{"formula": "W₂HfS₆", "sg": "P3̄1m, #162", "xc": "HSE06+D3(BJ)", "cell volume per atom [Å³/atom]": 17.6}
{"formula": "CrB-type ScSi", "xc": "LDA", "cell volume per atom [Å³/atom]": 17.2}